Computed values

Cs2KMoBr6 (space group No. 225)
functional: MACE-MPA-0 (machine-learned potential)
volume: 39.0 Å³ per atom

Ga2AlPAs2 (space group No. 156), +1.5% equibiaxial strain in (0001)
functional: r2SCAN
lattice constant a: 4.019 Å
lattice constant c: 9.634 Å
density: 4.279 g/cm³
mean distance to the nearest neighbour: 2.423 Å
shortest distance from Ga to its first shell of neighbours: 2.376 Å
longest distance from Ga to its first shell of neighbours: 2.461 Å